B2GP-PLYP-D3(BJ)//ωB97X-D3(BJ) run on the gas-phase dissociative ionization e⁻ + SiI(OMe)2 → Si(OMe)2 + I⁺ + 2 e⁻ (remark: not checked against measurements) finished: reaction threshold energy from thermochemistry at 0 K = 11.62 eV
CCSD(T)//ωB97X-D3(BJ) run on gas-phase ion-pair formation e⁻ + MoCl(PMe3) → Mo(PMe3)⁺ + Cl⁻ + e⁻ (remark: not checked against measurements) finished: reaction threshold energy from thermochemistry at 0 K = 6.46 eV
B2GP-PLYP-D3(BJ)//ωB97X-D3(BJ) run on dissociative electron ionisation of isolated GeOI2 to GeOI⁺ + I + 2e⁻ (cation rearranged) (remark: not checked against measurements) finished: reaction threshold energy from thermochemistry at 0 K = 10.33 eV
ωB97M-V//ωB97X-D3(BJ) run on gas-phase ion-pair formation e⁻ + Ge(OH)(acac) → Ge(acac)⁺ + OH⁻ + e⁻, acac: acetylacetonato (remark: not checked against measurements) finished: reaction threshold energy from thermochemistry at 0 K = 8.12 eV
CCSD(T)//ωB97X-D3(BJ) run on gas-phase DEA pathway of Mo(NH2)4 with Mo(NH2)3⁻ as the ionic fragment and NH2 as the neutral fragment (remark: not checked against measurements; spin-contaminated) finished: reaction threshold energy from thermochemistry at 0 K = 2.62 eV
ωB97M-V//ωB97X-D3(BJ) run on gas-phase dissociative ionization e⁻ + RhCp(C4H6) → RhCp⁺ + 1,3-C4H6 + 2 e⁻, ligand: butadiene (remark: not checked against measurements) finished: reaction threshold energy from thermochemistry at 0 K = 9.62 eV
r²SCAN-D4//ωB97X-D3(BJ) run on gas-phase dissociative ionization e⁻ + SiF(OEt) → Si(OEt) + F⁺ + 2 e⁻ (remark: not checked against measurements) finished: reaction threshold energy from thermochemistry at 0 K = 23.92 eV
ωB97M-V//ωB97X-D3(BJ) run on reaction GaFI2(g) + e⁻ → GaI2(g) + F⁻(g) (remark: not checked against measurements) finished: reaction threshold energy from thermochemistry at 0 K = 1.69 eV
PBE0-D3(BJ)//ωB97X-D3(BJ) run on ReF4⁺ formation from gas-phase ReOF4 (e⁻ + ReOF4 → ReF4⁺ + O + 2e⁻) (remark: not checked against measurements) finished: reaction threshold energy from thermochemistry at 0 K = 15.85 eV
PBE0-D3(BJ)//ωB97X-D3(BJ) run on reaction B2Br4(g) + e⁻ → BBr2BBr(g) + Br⁻(g), parent molecule: diboron tetrabromide (remark: not checked against measurements) finished: reaction threshold energy from thermochemistry at 0 K = 0.59 eV
r²SCAN-D4//ωB97X-D3(BJ) run on gas-phase dissociative ionization e⁻ + SiMe3Cl → SiMe3⁺ + Cl + 2 e⁻ (remark: not checked against measurements) finished: reaction threshold energy from thermochemistry at 0 K = 11.24 eV
ωB97M-V//ωB97X-D3(BJ) run on F⁻/ZrF4(thf) DEA channel (gas phase, ZrF3(thf) as the neutral fragment), thf: tetrahydrofuran (remark: not checked against measurements) finished: reaction threshold energy from thermochemistry at 0 K = 3.44 eV
r²SCAN-D4//ωB97X-D3(BJ) run on reaction IrHF3(g) + e⁻ → IrF3(g) + H⁻(g) (remark: not checked against measurements) finished: reaction threshold energy from thermochemistry at 0 K = 1.87 eV
CCSD(T)//ωB97X-D3(BJ) run on CF2C⁻ + F dissociation channel of electron attachment to an isolated C2F3 molecule, parent molecule: trifluorovinyl radical (remark: not checked against measurements) finished: reaction threshold energy from thermochemistry at 0 K = 2.14 eV
r²SCAN-D4//ωB97X-D3(BJ) run on the gas-phase ion-pair formation e⁻ + AsHMe2 → AsHMe⁺ + CH3⁻ + e⁻ (remark: not checked against measurements) finished: reaction threshold energy from thermochemistry at 0 K = 11.29 eV
PBE0-D3(BJ)//ωB97X-D3(BJ) run on gas-phase dissociative electron attachment e⁻ + dmae → (CH3)2NCH2CH2⁻ + O, parent molecule: 2-dimethylaminoethoxyl radical (remark: not checked against measurements) finished: reaction threshold energy from thermochemistry at 0 K = 4.01 eV
PBE0-D3(BJ)//ωB97X-D3(BJ) run on gas-phase dissociative ionization e⁻ + GaMe3(SMe2) → GaMe3 + Me2S⁺ + 2 e⁻ (remark: not checked against measurements) finished: reaction threshold energy from thermochemistry at 0 K = 9.02 eV
r²SCAN-D4//ωB97X-D3(BJ) run on gas-phase dissociative electron attachment e⁻ + WOCl4(PMe3) → WOCl3(PMe3)⁻ + Cl (remark: not checked against measurements) finished: reaction threshold energy from thermochemistry at 0 K = 0.85 eV
CCSD(T)//ωB97X-D3(BJ) run on gas-phase electron-impact dissociative ionization CFBrI2 + e⁻ → Br⁺ + CFI2 + 2e⁻ finished: reaction threshold energy from thermochemistry at 0 K = 14.10 eV
r²SCAN-D4//ωB97X-D3(BJ) run on the gas-phase dissociative electron attachment e⁻ + Zr(SiCl3)Cl3 → Zr(SiCl3)Cl2⁻ (rearranged) + Cl (remark: not checked against measurements) finished: reaction threshold energy from thermochemistry at 0 K = 1.04 eV
r²SCAN-D4//ωB97X-D3(BJ) run on electron ionization of gaseous AlH(NH3) with neutral loss of AlH to leave NH3⁺ and 2 free electrons (remark: not checked against measurements) finished: reaction threshold energy from thermochemistry at 0 K = 10.54 eV
CCSD(T)//ωB97X-D3(BJ) run on gas-phase dissociative ionization e⁻ + dmae → (CH3)2NCH2CHO⁺ + H + 2 e⁻, parent molecule: 2-dimethylaminoethoxyl radical (remark: not checked against measurements) finished: reaction threshold energy from thermochemistry at 0 K = 8.64 eV
B2GP-PLYP-D3(BJ)//ωB97X-D3(BJ) run on gas-phase dissociative ionization e⁻ + SnCl3(NEtMe) → SnCl3⁺ + NEtMe + 2 e⁻ (remark: not checked against measurements) finished: reaction threshold energy from thermochemistry at 0 K = 11.23 eV
B2GP-PLYP-D3(BJ)//ωB97X-D3(BJ) run on the gas-phase dissociative electron attachment e⁻ + HfH3 → HfH2 + H⁻ (remark: not checked against measurements) finished: reaction threshold energy from thermochemistry at 0 K = 2.65 eV